1. 4H-carborundum, Si-site Ir, 4H polytype, charge -1, spin 1, on the hexagonal site of Si, about Cs symmetry, nucleus: Si with 4 C at 1.85 to 1.90 Å, 3.11 Å from the atom with the most spin, mean of 2 alike: DD-PBE0 on HSE06 geometries (remark: the ground state is unsure; the isotropic part lacks core polarization) isotropic hyperfine constant a(²⁹Si) -14.3 MHz, anisotropic ²⁹Si hyperfine constant b (A∥ = a + 2b) -0.67 MHz
2. hydroxylated α-cristobalite SiO2(101) (single silanols, 4.9 OH/nm²), reaction O-InMe2* + H2O2 → O-InMe(OMe)* + H2O (oxidant's insertion; following O-H* + InMe3 → O-InMe2* + CH4; the grafted In is bonded to one O and one OH of the surface), periodic cell with a 1.63 nm² cross section: r2SCAN+rVV10 slab HOMO energy vs. vacuum before reaction -6.59 eV, lowest unoccupied eigenvalue of the slab prior to the step (E_vac = 0) -1.40 eV